Calculated properties

cleavage of the Si–H bond in Si(SiH3)2(OH)-H (Si cluster model) by aqueous OH⁻, 3 additional explicit water molecules, 1 M etchant, associative mechanism by LC-ωPBE-D3(BJ)/SMD//B3LYP-D4 (remark: this method missed its lab check; no saddle was found, so a constrained structure stands in for it) => activation free energy from the separated reactants to the first transition state (Si–O bond formation) at 25 °C 37.3 kJ mol⁻¹, G(TS2) − G(separated reactants) for the Si–H bond-breaking step at 25 °C 46.1 kJ mol⁻¹